non-crystalline Ga-Zn oxide of metal composition Ga:Zn = 1:1, O atom (bonded to 3 Zn; 3.28 Å from the defect) at interstitial H (charge +1; as a hydroxyl; nearest metals Zn at 2.4 Å, Zn at 2.5 Å, Zn at 2.5 Å, Ga at 3.0 Å and Zn at 3.0 Å) / DFT-r2SCAN (remark: not checked against measurements; a learned potential made the glass; without the cell's charged background, about 0.2 eV higher per unit of positive charge; with the core hole its sign may differ) / O 1s binding energy shift in the initial-state approximation, relative to the O mean in the pristine film: -0.52 eV / ΔE_B(O 1s, initial state) with respect to the same site in the defect-free cell: 0.04 eV
amorphous InGaZnO4 of low density (5.53 g/cm³), O atom (bonded to 2 In and 1 Ga; to 2 In and 2 Ga without the defect; 3.17 Å from the defect) at interstitial H (charge -1; as H on metal; nearest metals Ga at 1.5 Å, Ga at 2.7 Å, Ga at 2.8 Å, Ga at 3.2 Å and Zn at 3.3 Å) / DFT-r2SCAN (remark: not checked against measurements; a learned potential made the glass; usually not the lowest form at this charge; includes a lasting rearrangement of the glass; without the cell's charged background, about 0.2 eV higher per unit of positive charge; with the core hole its sign may differ) / O 1s binding energy shift in the initial-state approximation, relative to the O mean in the pristine film: -0.28 eV / ΔE_B(O 1s, initial state) with respect to the same site in the defect-free cell: -1.15 eV
non-crystalline In-Zn oxide of metal composition In:Zn = 5:1, O atom (bonded to 4 In; 3.09 Å from the defect) at interstitial H (charge -1; as a hydroxyl; nearest metals In at 2.5 Å, In at 2.6 Å, In at 2.6 Å, In at 2.8 Å and In at 2.9 Å) / DFT-r2SCAN (remark: not checked against measurements; a learned potential made the glass; it may ionize in a larger cell; metals trap two of the electrons, and in HSE06 such forms are almost never as stable as charge +1; without the cell's charged background, about 0.2 eV higher per unit of positive charge; with the core hole its sign may differ) / O 1s binding energy shift in the initial-state approximation, relative to the O mean in the pristine film: -0.03 eV / ΔE_B(O 1s, initial state) with respect to the same site in the defect-free cell: -0.06 eV
amorphous phase of In-Ga-Zn-O with 2:3:1 cation stoichiometry, O atom (bonded to 1 In and 2 Ga; 4.00 Å from the defect) at an O vacancy holding one H (charge +1; as H on metal; the missing O was bonded to 1 In, 1 Ga and 1 Zn; nearest metals In at 1.7 Å, Zn at 2.1 Å, Ga at 2.4 Å, In at 3.2 Å and In at 3.4 Å) / DFT-r2SCAN (remark: not checked against measurements; a learned potential made the glass; includes a lasting rearrangement of the glass; without the cell's charged background, about 0.2 eV higher per unit of positive charge; with the core hole its sign may differ) / O 1s binding energy shift in the initial-state approximation, relative to the O mean in the pristine film: -0.36 eV / ΔE_B(O 1s, initial state) with respect to the same site in the defect-free cell: 0.01 eV
amorphous phase of In-Ga-Zn-O with 1:4:1 cation stoichiometry, O atom (neighbours Ga at 1.82 Å (which has 4 O), Ga at 1.98 Å (5 O), In at 2.22 Å (5 O)), defect-free, quenched sample 7 / DFT-r2SCAN (remark: not checked against measurements; a learned potential made the glass) / O 1s binding energy shift in the initial-state approximation, relative to the O mean in the pristine film: -0.21 eV
non-crystalline In-Ga oxide of metal composition In:Ga = 2:1, O atom (neighbours Ga at 2.10 Å (which has 5 O), In at 2.13 Å (6 O), In at 2.15 Å (6 O), In at 2.22 Å (6 O)), defect-free, quenched sample 5 / DFT-r2SCAN (remark: not checked against measurements; a learned potential made the glass) / O 1s binding energy shift in the initial-state approximation, relative to the O mean in the pristine film: -0.21 eV
amorphous Ga-Zn oxide (Ga:Zn = 2:1), O atom (bonded to 3 Ga; 3.74 Å from the defect) at interstitial H (charge -1; as a hydroxyl; nearest metals Zn at 2.3 Å, Ga at 2.4 Å, Zn at 2.9 Å, Ga at 2.9 Å and Ga at 3.1 Å) / DFT-r2SCAN (remark: not checked against measurements; a learned potential made the glass; metals trap two of the electrons; includes a lasting rearrangement of the glass; without the cell's charged background, about 0.2 eV higher per unit of positive charge; with the core hole its sign may differ) / O 1s binding energy shift in the initial-state approximation, relative to the O mean in the pristine film: -0.69 eV / ΔE_B(O 1s, initial state) with respect to the same site in the defect-free cell: -0.29 eV
non-crystalline In-Zn oxide of metal composition In:Zn = 2:1, O atom (bonded to 4 In; 3.10 Å from the defect) at interstitial H (charge -1; as H on metal; nearest metals In at 1.8 Å, In at 2.1 Å, In at 2.4 Å, Zn at 3.0 Å and Zn at 3.1 Å) / DFT-r2SCAN (remark: not checked against measurements; a learned potential made the glass; usually not the lowest form at this charge; without the cell's charged background, about 0.2 eV higher per unit of positive charge; with the core hole its sign may differ) / O 1s binding energy shift in the initial-state approximation, relative to the O mean in the pristine film: -0.80 eV / ΔE_B(O 1s, initial state) with respect to the same site in the defect-free cell: 0.08 eV
non-crystalline In-Ga oxide of metal composition In:Ga = 1:1, O atom (bonded to 1 In and 2 Ga; 2.99 Å from the defect) at an O vacancy holding one H (charge -1; as H on metal; the missing O was bonded to 3 In and 1 Ga; nearest metals In at 1.6 Å, Ga at 1.7 Å, In at 2.4 Å, In at 2.4 Å and Ga at 3.6 Å) / DFT-r2SCAN (remark: not checked against measurements; a learned potential made the glass; metals trap two of the electrons, and in HSE06 such forms are almost never as stable as charge +1; without the cell's charged background, about 0.2 eV higher per unit of positive charge; with the core hole its sign may differ) / O 1s binding energy shift in the initial-state approximation, relative to the O mean in the pristine film: 0.33 eV / ΔE_B(O 1s, initial state) with respect to the same site in the defect-free cell: -0.03 eV
amorphous In-Ga oxide (In:Ga = 1:2), O atom (bonded to 1 In and 3 Ga; 3.97 Å from the defect) at interstitial H (charge +1; as a hydroxyl; nearest metals Ga at 2.3 Å, Ga at 2.4 Å, In at 2.5 Å, Ga at 3.0 Å and In at 3.0 Å) / DFT-r2SCAN (remark: not checked against measurements; a learned potential made the glass; without the cell's charged background, about 0.2 eV higher per unit of positive charge; with the core hole its sign may differ) / O 1s binding energy shift in the initial-state approximation, relative to the O mean in the pristine film: 0.17 eV / ΔE_B(O 1s, initial state) with respect to the same site in the defect-free cell: 0.11 eV
non-crystalline In-Zn oxide of metal composition In:Zn = 1:2, O atom (bonded to 3 In and 1 Zn; 3.22 Å from the defect) at an O vacancy with two H 4.3 Å away (charge 0; as two H on metals; the missing O was bonded to 4 In; the metals nearest to the vacant site are In at 2.2 Å, In at 2.7 Å, In at 2.7 Å, In at 2.9 Å and Zn at 3.0 Å) / DFT-r2SCAN (remark: not checked against measurements; a learned potential made the glass; includes a lasting rearrangement of the glass; with the core hole its sign may differ) / O 1s binding energy shift in the initial-state approximation, relative to the O mean in the pristine film: 0.04 eV / ΔE_B(O 1s, initial state) with respect to the same site in the defect-free cell: 0.10 eV
non-crystalline In-Zn oxide of metal composition In:Zn = 1:5, O atom (bonded to 1 In and 3 Zn; 2.67 Å from the defect) at interstitial H (charge -1; as H on metal; nearest metals Zn at 1.6 Å, Zn at 1.8 Å, Zn at 2.2 Å, Zn at 3.3 Å and Zn at 3.3 Å) / DFT-r2SCAN (remark: not checked against measurements; a learned potential made the glass; usually not the lowest form at this charge; includes a lasting rearrangement of the glass; without the cell's charged background, about 0.2 eV higher per unit of positive charge; with the core hole its sign may differ) / O 1s binding energy shift in the initial-state approximation, relative to the O mean in the pristine film: -0.15 eV / ΔE_B(O 1s, initial state) with respect to the same site in the defect-free cell: -0.24 eV
amorphous In-Zn oxide (In:Zn = 1:1), O atom (bonded to 1 In and 3 Zn; 3.12 Å from the defect) at an O vacancy holding one H (charge +1; as H on metal; the missing O was bonded to 1 In and 2 Zn; nearest metals Zn at 1.8 Å, Zn at 1.9 Å, In at 2.4 Å, In at 3.4 Å and Zn at 3.5 Å) / DFT-r2SCAN (remark: not checked against measurements; a learned potential made the glass; without the cell's charged background, about 0.2 eV higher per unit of positive charge; with the core hole its sign may differ) / O 1s binding energy shift in the initial-state approximation, relative to the O mean in the pristine film: -0.27 eV / ΔE_B(O 1s, initial state) with respect to the same site in the defect-free cell: 0.09 eV
amorphous phase of In-Ga-Zn-O with 1:3:6 cation stoichiometry, O atom (bonded to 4 Zn; 3.44 Å from the defect) at an O vacancy (charge 0; the missing O was bonded to 1 Ga and 3 Zn; nearest metals Zn at 1.4 Å, Ga at 1.6 Å, Zn at 2.4 Å, Zn at 2.6 Å and Zn at 3.3 Å) / DFT-r2SCAN (remark: not checked against measurements; a learned potential made the glass; includes a lasting rearrangement of the glass; with the core hole its sign may differ) / O 1s binding energy shift in the initial-state approximation, relative to the O mean in the pristine film: 0.02 eV / ΔE_B(O 1s, initial state) with respect to the same site in the defect-free cell: -0.10 eV
amorphous phase of In-Ga-Zn-O with 4:1:1 cation stoichiometry, O atom (bonded to 3 In; 3.38 Å from the defect) at interstitial H (charge -1; as H on metal; nearest metals In at 1.8 Å, In at 2.1 Å, Zn at 3.0 Å, In at 3.1 Å and In at 3.4 Å) / DFT-r2SCAN (remark: not checked against measurements; a learned potential made the glass; usually not the lowest form at this charge; without the cell's charged background, about 0.2 eV higher per unit of positive charge; with the core hole its sign may differ) / O 1s binding energy shift in the initial-state approximation, relative to the O mean in the pristine film: -0.26 eV / ΔE_B(O 1s, initial state) with respect to the same site in the defect-free cell: 0.09 eV
non-crystalline Ga-Zn oxide of metal composition Ga:Zn = 5:1, O atom (bonded to 3 Ga; 3.65 Å from the defect) at an O vacancy (charge +2; the missing O was bonded to 3 Ga; nearest metals Ga at 2.2 Å, Ga at 2.3 Å, Ga at 2.4 Å, Ga at 2.9 Å and Ga at 3.3 Å) / DFT-r2SCAN (remark: not checked against measurements; a learned potential made the glass; without the cell's charged background, about 0.2 eV higher per unit of positive charge; with the core hole its sign may differ) / O 1s binding energy shift in the initial-state approximation, relative to the O mean in the pristine film: 0.17 eV / ΔE_B(O 1s, initial state) with respect to the same site in the defect-free cell: 0.15 eV